{"compound": "Be + Bi system (two neutral atoms in free space)", "system": "head-on impact, CM-frame energies, lowest electronic state obtained", "method": "scalar-relativistic Hartree-Fock", "remark": "not checked against measurements", "distance of closest approach at 300 eV [angstrom]": 0.630, "distance of closest approach at 1000 eV [angstrom]": 0.4108, "distance of closest approach at 3000 eV [angstrom]": 0.262}